At the PET-OMat-S (machine-learned potential) level, TiCoIr$_{2}$ (P4mm) (remark: doubtful: the cell is unstable against strain in DFT) shows an elastic stiffness constant C$_{11}$ of 112.2 GPa, an elastic stiffness constant C$_{12}$ of 330.7 GPa, an elastic stiffness constant C$_{13}$ of 172.9 GPa, an elastic stiffness constant C$_{33}$ of 291.3 GPa and an elastic stiffness constant C$_{44}$ of 78.61 GPa.

According to PBE0, ordered Cs$_{0.25}$K$_{0.75}$Br (Pm-3m) has a theoretical E$_{g}$ of 6.13 eV.

According to PET-OMAD-S (machine-learned potential), Sn$_{2}$Si (I4$_{1}$/amd) has a bulk modulus K of 65 GPa.

At the DFT-PBEsol level, WVN (P4/nmm) shows an average DOS within approximately ±0.2 eV of the Fermi level of 0.421 states/eV per atom, a VRH shear modulus G of 161.9 GPa, a Young's modulus (Voigt–Reuss–Hill average) of 416.6 GPa, an elastic stiffness constant C$_{11}$ of 575.6 GPa, an elastic stiffness constant C$_{12}$ of 290.0 GPa and an elastic stiffness constant C$_{13}$ of 172.7 GPa.

At the DFT (LDA) level, KSnBi (P63mc) shows a volume of 35.7 Å³ per atom.

At the AM05 level, α-tantalum hemicarbide shows an average DOS within approximately ±0.4 eV of the Fermi level of 0.286 states/eV per atom, an intraband plasma frequency ω$_{p}$ (isotropic average) of 3.619 eV, an unscreened plasma energy in the basal plane of 3.496 eV, a c-axis unscreened plasma energy of 3.852 eV, an orientation-averaged ρλ product of 22.68 10⁻¹⁶ Ω m² and a basal-plane ρλ of 24.18 10⁻¹⁶ Ω m².

At the EAM (force field) level, AgCuAl$_{2}$ (P3m1) (remark: doubtful: it relaxed to a cell whose proportions differ from the given one's by over 8%) shows a volume of 15.7 Å³ per atom.

According to PBE+D3, InBN$_{2}$ (P-4m2) (-1% (001) biaxial strain) has a volume of 9.9 Å³ per atom.